First-principles data

At the HSE06 on r2SCAN geometries level, a Zn atom (bonded to 3 O; to 4 O without the defect; 2.74 Å from the defect) at interstitial H (charge -1; as a hydroxyl; nearest metals Ga at 2.4 Å, Ga at 2.5 Å, Zn at 2.5 Å, Zn at 2.7 Å and In at 2.9 Å) in a-InGaZnO4 at a low density of 5.53 g/cm³ (remark: such values missed their lab check; a learned potential made the glass; metals trap two of the electrons, and in HSE06 such forms are almost never as stable as charge +1; includes a lasting rearrangement of the glass) shows a C_Q (e²qQ/h) of ⁶⁷Zn of 53.9 MHz.